{"formula": "reaction Ru(MeCp)2(g) + 12 O2(g) → Ru(s) + 12 CO2(g) + 7 H2(g)", "xc": "CCSD(T) with measured sublimation enthalpies", "reaction enthalpy at 298 K [eV]": -50.70}
{"formula": "reaction RhF6(g) + (CH3)3CNH2(g) → Rh(s) + CH3CCH(g) + HCN(g) + 6 HF(g)", "xc": "ωB97M(2) with measured sublimation enthalpies", "remark": "the same calculation in ωB97M-V missed its lab check", "reaction enthalpy at 298 K [eV]": -5.03}